Formula & Case & Method & Remark & Result \\
\hline
uncovered (100) face of Si$_{0.5}$Ge$_{0.5}$, reconstructed into asymmetric dimers with primitive (2×2) periodicity & O atom (bonded to H and C) of intact adsorbed HCOOH, coverage 0.82 per nm² & r2SCAN ΔSCF on r2SCAN+rVV10 geometries & not checked against measurements; one random arrangement of the alloy & initial-state contribution to the O 1s core-level shift relative to O bonded to H and C in gaseous HCOOH 1.56 eV \\
hydroxyl-covered m-HfO$_{2}$($\bar{1}$11) with terminal OH at 2.3/nm², bridging OH at 2.3/nm² and H$_{2}$O at 2.3/nm² & O atom (bonded to O and 2 Hf of the surface) of adsorbed atomic O, coverage 0.76 per nm² & r2SCAN ΔSCF on r2SCAN+rVV10 geometries & its lab check passed, but had no case like this & initial-state component of the O 1s binding energy shift with respect to the substrate line 2.07 eV \\
a-ZrO$_{2}$-coated a-Al$_{2}$O$_{3}$ & O atom (bonded to 3 Al at 1.73 to 1.82 Å; 4.3 Å from the defect's centre; 3.0 Å into the amorphous Al2O3 from the interface) at an O vacancy (charge +1; spin moment 1 μB; 0.5 Å into the amorphous Al2O3 from the interface) in a stack & PBEsol ΔSCF on HSE06 geometries & atoms' shifts narrowly missed their lab check; one small model of the interface & O 1s binding-energy shift excluding final-state screening, vs. the same atom with no defect 0.03 eV; final-state relaxation contribution to the O 1s BE shift vs. the same atom with no defect -0.03 eV \\
α-cristobalite SiO2(101) with 4.9 single silanols per nm² & O atom (in C3H9O5Si; bonded to 2 O) of the adsorbed product of the step O-SiMe(OMe)2* + O3 → O-Si(OMe)2(OOOMe)* (earlier: SiMe(OMe)3 binds at O-H and loses OMe as MeOH), coverage 0.61 per nm² & r2SCAN ΔSCF on r2SCAN+rVV10 geometries & its lab check passed, but had no case like this; the product may have lower forms & initial-state component of the O 1s binding energy shift with respect to the substrate line 3.25 eV \\
clean (0001) surface of hexagonal La$_{2}$O$_{3}$ & O atom (bonded to C; O-C 1.14 Å) of intact adsorbed Mo(CO)6, coverage 0.83 per nm² & r2SCAN ΔSCF on r2SCAN+rVV10 geometries & not checked against measurements; a bond of the surface opens & initial-state part of the O 1s shift (relative to O bonded to C in gaseous hexacarbonylmolybdenum) -0.78 eV \\
bare (111) face of Cu$_{2}$O & O atom (in C2F3O2; bonded to C; accepting an H bond from O) of reacted CF3COOH (split into C2F3O2 (on Cu) and H (on O)), coverage 0.81 per nm² & r2SCAN ΔSCF on r2SCAN+rVV10 geometries & its lab check passed, but had no case like this; another termination may be more stable; the surface is metastable, as it has a lower form; includes a rearrangement of the slab; other products may be lower & initial-state component of the O 1s binding energy shift with respect to the substrate line -0.58 eV \\
fluorinated (111) surface of cubic bixbyite Y$_{2}$O$_{3}$ with 3.1 bridging F atoms per nm² & O atom (in ClMoO2; bonded to Mo, and to Y of the surface) of reacted MoO2Cl2 (split into ClMoO2 (on O and Y) and Cl (on Y)), coverage 0.52 per nm² & r2SCAN ΔSCF on r2SCAN+rVV10 geometries & not checked against measurements; other products may be lower & initial-state contribution to the O 1s core-level shift relative to O bonded to Mo in gas-phase MoO$_{2}$Cl$_{2}$ -0.86 eV \\
clean (0001)-oriented α-Al$_{2}$O$_{3}$ surface & O atom (bonded to C; one of 3 alike) of intact adsorbed dicobalt hexacarbonyl tert-butylacetylene, coverage 0.73 per nm² & r2SCAN ΔSCF on r2SCAN+rVV10 geometries & its lab check passed, but had no case like this; a bond of the surface opens & initial-state component of the O 1s binding energy shift with respect to the substrate line 4.25 eV \\
a-ZrO$_{2}$-coated a-SiO$_{2}$ & O atom (bonded to 1 Si at 1.64 Å and 2 Zr at 2.13 to 2.23 Å; 4.9 Å from the defect's centre; 0.1 Å into the amorphous ZrO2 from the interface) at an O vacancy (charge +1; spin moment 1 μB; 2.8 Å into the amorphous ZrO2 from the interface) in a stack & PBEsol ΔSCF on HSE06 geometries & atoms' shifts narrowly missed their lab check; one small model of the interface; includes a wider rearrangement of the stack; atoms move off their sites & O 1s binding-energy shift excluding final-state screening, vs. the same atom with no defect 1.00 eV; final-state relaxation contribution to the O 1s BE shift vs. the same atom with no defect -0.16 eV \\
Ge(100)(2×1) with 0.5 ML OH and 0.5 ML H paired on each dimer, with OH confined to one side of the row & O atom (in HO4Ru; bonded to Ru) of reacted RuO4 (turned into HO4Ru (with H from the slab, on Ge)), coverage 0.78 per nm² & r2SCAN ΔSCF on r2SCAN+rVV10 geometries & not checked against measurements; other products may be lower & initial-state contribution to the O 1s core-level shift relative to O bonded to Ru in gas-phase RuO$_{4}$ -1.86 eV \\
a-Al$_{2}$O$_{3}$-coated a-InGaZn$_{4}$O$_{7}$ & O atom (bonded to 3 Zn at 2.00 to 2.07 Å and 1 In at 2.17 Å; 6.0 Å from the defect's centre; 6.9 Å into the amorphous InGaZn4O7 from the interface) at N on O's site with added H (charge +3; spin moment 1 μB; 5.8 Å into the amorphous InGaZn4O7 from the interface) in a stack & PBEsol ΔSCF on HSE06 geometries & atoms' shifts narrowly missed their lab check; one small model of the interface; includes a wider rearrangement of the stack; atoms move off their sites & O 1s binding-energy shift excluding final-state screening, vs. the same atom with no defect 0.60 eV; final-state relaxation contribution to the O 1s BE shift vs. the same atom with no defect -0.05 eV \\
hydroxyl-covered monoclinic ZrO$_{2}$($\bar{1}$11) with a bridging OH density of 4.5 × 10¹⁴ cm⁻² & O atom (bonded to C, and to Zr of the surface) of intact adsorbed CoCp(CO)2, coverage 0.75 per nm² & r2SCAN ΔSCF on r2SCAN+rVV10 geometries & not checked against measurements & initial-state part of the O 1s shift (relative to O bonded to C in gaseous CoCp(CO)2) 0.79 eV \\